[HSE06 at r2SCAN's lattice] baddeleyite (zirconium dioxide), (C_O–N_O) defect complex, charge +1, at a 3-fold site of O, C1 symmetry, local vibrational mode: the only one, mainly a stretch of N-C (remark: its lab check passed, but had no case like this): harmonic frequency ω = 1550 cm^-1
[DFT (PBEsol)] α-cristobalite SiO2(101) surface with 4.9 single silanol groups per nm², band of the O-H stretch of hydrogen-bonded OH bonded to Si (2 modes per cell) at the reacting site before the step Hf-O-H* + AlMe3 → Hf-O-AlMe2* + CH4 (earlier: HfCl4 binds at O-H and loses Cl as HCl, then H2O replaces the grafted group's Cl with OH, releasing HCl (three times)), 1.6 nm² cell (remark: such values missed their lab check in r2SCAN+rVV10): intensity-weighted mean harmonic frequency = 3069 cm^-1